Calculated properties

La2ScAlO6 in P4/mmm was studied in r²SCAN, where its lattice constant a equals 3.950 Å, its lattice constant c equals 7.762 Å, its density equals 6.113 g/cm³, its mean distance to the nearest neighbour equals 2.075 Å, its shortest distance from La to its first shell of neighbours equals 2.721 Å and its longest distance from La to its first shell of neighbours equals 2.817 Å.